DFT results

With DFT (PBEsol), we obtain for the In2GaPAs2(11-20) surface in #156 (8.3 Å thick film) a mean nearest-neighbour (NN) spacing of 2.488 Å, a film thickness (nucleus to nucleus) of 7.053 Å and a shortest interatomic distance d_min of 2.434 Å.
Calculations on the (001) face of rhodium silicide (RhSi) in #14 (5.1 Å thick film) with DFT (PBE) yield a mean nearest-neighbour (NN) spacing of 2.414 Å, a film thickness (nucleus to nucleus) of 3.132 Å and a shortest interatomic distance d_min of 2.401 Å.
With DFT (PBEsol), we obtain for a slab model of the (001) surface of WGeSi (thickness ≈ 12 Å, indexed as {101} in the underlying tetragonal cell, Pd substituted for the outermost Ge) a mean nearest-neighbour (NN) spacing of 2.583 Å, an out-of-plane distance between the outermost atoms of 11.10 Å and a nearest-neighbor distance between a substituted site and the rest of the film of 2.638 Å.
With DFT (PBEsol), we obtain for a slab model of the (010) surface of BaSnS2 (≈12 Å thick, Ba → Pb substitution at the outermost Ba sites) a mean nearest-neighbour (NN) spacing of 2.641 Å, an out-of-plane distance between the outermost atoms of 8.775 Å and a nearest-neighbor distance between a substituted site and the rest of the film of 2.671 Å.
Calculations on the Ag2GeS3(010) surface in #36 (3.5 Å thick film) with DFT (PBEsol) yield a mean nearest-neighbour (NN) spacing of 2.241 Å, a film thickness (nucleus to nucleus) of 1.989 Å and a shortest interatomic distance d_min of 2.142 Å.
With DFT (PBEsol), we obtain for the (001) face of yttrium tantalate (YTaO4) in #4 (15.9 Å thick film) a mean nearest-neighbour (NN) spacing of 2.026 Å, a film thickness (nucleus to nucleus) of 14.91 Å and a shortest interatomic distance d_min of 1.958 Å.
Calculations on the Cd3SSe2(110) surface in #36 (8.5 Å thick film) with DFT (PBE) yield a mean nearest-neighbour (NN) spacing of 2.566 Å, a film thickness (nucleus to nucleus) of 8.066 Å and a shortest interatomic distance d_min of 2.485 Å.
With DFT (PBEsol), we obtain for the (010) surface of Ge2Sb2Te5 in Cm (6.0 Å film) a mean nearest-neighbour (NN) spacing of 2.753 Å, a film thickness (nucleus to nucleus) of 3.500 Å and a shortest interatomic distance d_min of 2.696 Å.
Calculations on the (11-20) face of aluminum monoxycarbide (Al2CO) in #160 (6.5 Å thick film) with DFT (PBEsol) yield a mean nearest-neighbour (NN) spacing of 1.863 Å, a film thickness (nucleus to nucleus) of 5.255 Å and a shortest interatomic distance d_min of 1.810 Å.
Calculations on the RuIr2(0001) surface in #164 (13.4 Å thick film) with DFT (PBE) yield a mean nearest-neighbour (NN) spacing of 2.669 Å, a film thickness (nucleus to nucleus) of 10.97 Å and a shortest interatomic distance d_min of 2.658 Å.
Calculations on the α-sodium cobalt oxide(11-20) surface (5.8 Å thick film) with DFT (r2SCAN) yield a mean nearest-neighbour (NN) spacing of 1.958 Å, a film thickness (nucleus to nucleus) of 4.901 Å and a shortest interatomic distance d_min of 1.814 Å.
Calculations on a nanosheet of NbMoReS6 in #8 (thickness of 3 layers) with r²SCAN+D3(BJ) yield a mean nearest-neighbour (NN) spacing of 2.398 Å, an out-of-plane distance between the outermost atoms of 15.54 Å and a mean layer spacing of 6.180 Å.